DFT results

initially bare Si(100), with buckled dimers (p(2×2)), then modified (added HCl: 1.7 per nm²), recoil ejection of Cl from the surface, kick along the outward normal to the Cl atom, which has 1 Cl-Si bond to the surface and is outermost, 1.18 nm² cell at 0 K | r2SCAN molecular dynamics (remark: this method missed its lab check on differences between elements' cohesive energies; from the kinematics of one elastic head-on hit from behind, so not a sputtering threshold) | minimum He ion energy to give the threshold recoil 13.5 eV | minimum Ne ion energy to give the threshold recoil 5.34 eV | minimum Ar ion energy to give the threshold recoil 4.96 eV | minimum Kr ion energy to give the threshold recoil 5.91 eV | minimum Xe ion energy to give the threshold recoil 7.38 eV | minimum electron energy to give the threshold recoil 74.4 keV
α-cristobalite SiO2(101) surface with 4.9 Cl atoms per nm², recoil ejection of Cl from the surface, PKA: outermost Cl with 1 Cl–Si bond to the surface, direction: outward normal, cell: 1.63 nm², temperature: 0 K | r2SCAN molecular dynamics (remark: not checked against measurements; from the kinematics of one elastic head-on hit from behind, so not a sputtering threshold) | minimum He ion energy to give the threshold recoil 16.1 eV | minimum Ne ion energy to give the threshold recoil 6.35 eV | minimum Ar ion energy to give the threshold recoil 5.89 eV | minimum Kr ion energy to give the threshold recoil 7.03 eV | minimum Xe ion energy to give the threshold recoil 8.77 eV | minimum electron energy to give the threshold recoil 87.4 keV
bare rutile SnO2(110), recoil ejection of O from the surface, O knocked outward at 0° to the surface normal, no atom higher, 2 O-Sn bonds to the substrate, 1.29 nm² supercell at 0 K | r2SCAN molecular dynamics (remark: not checked against measurements; not converged with the k-mesh; from the kinematics of one elastic head-on hit from behind, so not a sputtering threshold) | minimum He ion energy to give the threshold recoil 9.23 eV | minimum Ne ion energy to give the threshold recoil 5.99 eV | minimum Ar ion energy to give the threshold recoil 7.24 eV | minimum Kr ion energy to give the threshold recoil 11.0 eV | minimum Xe ion energy to give the threshold recoil 15.3 eV | minimum electron energy to give the threshold recoil 41.4 keV
initially bare W(110), then modified (added O: 1.2 per nm²), recoil ejection of O from the surface, kick along the outward normal to the O atom, which has 3 O-W bonds to the surface and is outermost, 0.85 nm² cell at 0 K | r2SCAN molecular dynamics (remark: this method missed its lab check on differences between elements' cohesive energies; from the kinematics of one elastic head-on hit from behind, so not a sputtering threshold) | minimum He ion energy to give the threshold recoil 11.6 eV | minimum Ne ion energy to give the threshold recoil 7.55 eV | minimum Ar ion energy to give the threshold recoil 9.12 eV | minimum Kr ion energy to give the threshold recoil 13.8 eV | minimum Xe ion energy to give the threshold recoil 19.2 eV | minimum electron energy to give the threshold recoil 51.7 keV
rearranged form of bare β-Si3N4(0001), recoil ejection of N from the surface, N knocked outward at 0° to the surface normal, no atom higher, 2 N-Si bonds to the substrate, 1.50 nm² supercell at 0 K | r2SCAN molecular dynamics (remark: not checked against measurements; from the kinematics of one elastic head-on hit from behind, so not a sputtering threshold) | minimum He ion energy to give the threshold recoil 12.4 eV | minimum Ne ion energy to give the threshold recoil 8.88 eV | minimum Ar ion energy to give the threshold recoil 11.2 eV | minimum Kr ion energy to give the threshold recoil 17.5 eV | minimum Xe ion energy to give the threshold recoil 24.7 eV | minimum electron energy to give the threshold recoil 52.2 keV
adsorbate-free Si0.5Ge0.5(100) with p(2×2) dimer buckling, recoil ejection of Ge from the surface, kick along the outward normal to the Ge atom, which has 1 Ge-Ge and 2 Ge-Si bonds to the surface and lies 0.01 Å below the highest atom, 1.22 nm² cell at 0 K | r2SCAN molecular dynamics (remark: not checked against measurements; from the kinematics of one elastic head-on hit from behind, so not a sputtering threshold) | minimum He ion energy to give the threshold recoil 38.3 eV | minimum Ne ion energy to give the threshold recoil 11.1 eV | minimum Ar ion energy to give the threshold recoil 8.27 eV | minimum Kr ion energy to give the threshold recoil 7.61 eV | minimum Xe ion energy to give the threshold recoil 8.26 eV | minimum electron energy to give the threshold recoil 208 keV
amorphous HfO2 with 6.7 OH per nm², then modified (OH replaced by F: 0.8 per nm²), recoil ejection of F from the surface, PKA: outermost F with 1 F–Hf bond to the surface, direction: outward normal, cell: 1.19 nm², temperature: 0 K | r2SCAN molecular dynamics (remark: not checked against measurements; the fragment may still share charge with the slab where its flight was stopped; a learned potential made the glass; from the kinematics of one elastic head-on hit from behind, so not a sputtering threshold) | minimum He ion energy to give the threshold recoil 14.2 eV | minimum Ne ion energy to give the threshold recoil 8.18 eV | minimum Ar ion energy to give the threshold recoil 9.35 eV | minimum Kr ion energy to give the threshold recoil 13.6 eV | minimum Xe ion energy to give the threshold recoil 18.5 eV | minimum electron energy to give the threshold recoil 66.4 keV
initially bare Cu(111), then modified (added F: 1.5 per nm²), recoil ejection of Cu from the surface, kick along the outward normal to the Cu atom, which has 9 Cu-Cu and 1 Cu-F bonds to the surface and lies 1.40 Å below the highest atom, 0.66 nm² cell at 0 K | r2SCAN molecular dynamics (remark: this method missed its lab check on differences between elements' cohesive energies; may be off, as the trajectory didn't conserve energy well; it probably has to squeeze past another atom; from the kinematics of one elastic head-on hit from behind, so not a sputtering threshold) | minimum He ion energy to give the threshold recoil 25.5 eV | minimum Ne ion energy to give the threshold recoil 7.77 eV | minimum Ar ion energy to give the threshold recoil 6.00 eV | minimum Kr ion energy to give the threshold recoil 5.80 eV | minimum Xe ion energy to give the threshold recoil 6.47 eV | minimum electron energy to give the threshold recoil 144 keV
Cl-modified TiN(100) (11.2 Cl nm⁻² added to the bare surface), recoil ejection of Cl from the surface, PKA: outermost Cl with 1 Cl–Ti bond to the surface, direction: outward normal, cell: 0.71 nm², temperature: 0 K | r2SCAN molecular dynamics (remark: not checked against measurements; the fragment may still share charge with the slab where its flight was stopped; from the kinematics of one elastic head-on hit from behind, so not a sputtering threshold) | minimum He ion energy to give the threshold recoil 9.04 eV | minimum Ne ion energy to give the threshold recoil 3.57 eV | minimum Ar ion energy to give the threshold recoil 3.31 eV | minimum Kr ion energy to give the threshold recoil 3.95 eV | minimum Xe ion energy to give the threshold recoil 4.92 eV | minimum electron energy to give the threshold recoil 50.7 keV
bare monoclinic ZrO2(-111), recoil ejection of O from the surface, kick along the outward normal to the O atom, which has 2 O-Zr bonds to the surface and is outermost, 1.33 nm² cell at 0 K | r2SCAN molecular dynamics (remark: not checked against measurements; from the kinematics of one elastic head-on hit from behind, so not a sputtering threshold) | minimum He ion energy to give the threshold recoil 16.0 eV | minimum Ne ion energy to give the threshold recoil 10.4 eV | minimum Ar ion energy to give the threshold recoil 12.6 eV | minimum Kr ion energy to give the threshold recoil 19.1 eV | minimum Xe ion energy to give the threshold recoil 26.5 eV | minimum electron energy to give the threshold recoil 70.1 keV
initially bare Ru(0001), then modified (added Cl: 11.9 per nm²), recoil ejection of Cl from the surface, kick along the outward normal to the Cl atom, which has 1 Cl-Ru bond to the surface and is outermost, 0.76 nm² cell at 0 K | r2SCAN molecular dynamics (remark: this method missed its lab check on differences between elements' cohesive energies; from the kinematics of one elastic head-on hit from behind, so not a sputtering threshold) | minimum He ion energy to give the threshold recoil 7.82 eV | minimum Ne ion energy to give the threshold recoil 3.09 eV | minimum Ar ion energy to give the threshold recoil 2.86 eV | minimum Kr ion energy to give the threshold recoil 3.41 eV | minimum Xe ion energy to give the threshold recoil 4.26 eV | minimum electron energy to give the threshold recoil 44.2 keV